Calculated properties

formula & system & functional & remark & shortest Ru-Ti distance from the antisite atom [Å] & shortest Ru-Ru distance from the antisite atom [Å] & shortest Ru-Al distance from the antisite atom [Å] & Hirshfeld magnetic moment of the Ru antisite atom [μB] & Voronoi volume of the Ru antisite atom [Å³] \\
\hline
substitutional Ru on the Al site at the RuAl(110)/Ti(0001) coincidence interface & most stable site, one antisite atom per 1.26 nm², matched at 10:18 surface cells, rotated by 5.3°, Ti strained by -2.2% and -4.2% & DFT (r2SCAN) & an idealized interface, with no sites tried inside the Ti; a lower structure may exist; a lower, rearranged form isn't counted & 2.48 & 2.62 & 2.94 & 0.00 & 14.0 \\